First-principles data

- HfO2(-111) (monoclinic, fluorinated, F coverage 18.3 nm⁻²), surface Hf atom (bonded to 7 O and F; 5.5 Å below the adsorbate-free surface's top heavy atom) beside intact adsorbed NMe3, 0.76 nm⁻² coverage: r2SCAN on r2SCAN+rVV10 geometries (remark: the surface is metastable, as it has a lower form; a bond of the surface opens) Bader charge on Hf in the ground state 2.67 e, net Bader charge of the core-ionized hafnium atom, core-hole charge included 2.82 e